First-principles data

At the r2SCAN level, Mn₃Fe₂Si₃ (space group No. 193) shows a heat of formation of -0.37 eV atom⁻¹.

At the r2SCAN level, Mn₂Ga₃ (space group No. 83) shows a heat of formation of -0.18 eV atom⁻¹.

According to r2SCAN, Cr₃Al (space group No. 166) has a heat of formation of -0.13 eV atom⁻¹.

According to r2SCAN, CrVS₃ (space group No. 2) has a heat of formation of -1.10 eV atom⁻¹.

At the r2SCAN level, Sr₂Au₆Ga₃ (space group No. 167) shows a heat of formation of -0.60 eV atom⁻¹.

According to r2SCAN, dolomite-type SrSn(BO3)2 (space group R-3) has a heat of formation of -2.62 eV atom⁻¹.

At the HSE06 level, Mn₂Ti₃Sn(PO₄)₆ (space group No. 146) shows a heat of formation of -2.50 eV atom⁻¹.

At the r2SCAN level, Ti5ZnGa3 (space group P63/mcm) shows a heat of formation of -0.46 eV atom⁻¹.